[transition-state theory on optB88-vdW//r2SCAN+rVV10] clean Ru(0001) surface, TiCl4 adsorbed on a full inhibitor layer of acetic acid (bound by AcOH → C2H3O2* + ½ H2; 7.6 per nm²), 1.57 nm² periodic slab model (remark: not checked against measurements; the adsorbed precursor is ionized, so this holds only at about one per cell; with estimated vibrations): Arrhenius activation energy of molecular desorption at 250 °C = 0.67 eV, log10(k_des/s⁻¹) for molecular desorption at 150 °C = 8.1, log10(k_des/s⁻¹) for molecular desorption at 250 °C = 9.7, log10(k_des/s⁻¹) for molecular desorption at 350 °C = 10.7
[transition-state theory on optB88-vdW//r2SCAN+rVV10] SiOCH model surface of methylated a-SiO2 (2.8 Si-CH3/nm², 1.4 OH/nm²), NH3 adsorbed on a full inhibitor layer of bis(dimethylamino)dimethylsilane (bound by SiMe2(NMe2)2 + H* → SiC4H12N* + C2H7N; 0.7 per nm²), 1.45 nm² periodic slab model (remark: r2SCAN+rVV10 missed its lab check on layers' densities and losses; one patch of a glass that a learned potential made; the slab may have a lower form): Arrhenius activation energy of molecular desorption at 250 °C = 0.30 eV, log10(k_des/s⁻¹) for molecular desorption at 150 °C = 10.4, log10(k_des/s⁻¹) for molecular desorption at 250 °C = 11.1, log10(k_des/s⁻¹) for molecular desorption at 350 °C = 11.6, log10(k_des/s⁻¹) for molecular desorption at 450 °C = 11.9